Simulation summary

At the DFT (r2SCAN) level, a (100)-oriented rock-salt zirconium monoarsenide surface shows an E_vac − E_F of 3.75 eV.
According to r²SCAN+rVV10, Cl3CuO2Y2 [No. 11] has a density ρ of 4.04 g cm⁻³, an energy relative to competing phases of 72 meV per atom and a cohesive energy of 5.53 eV/atom.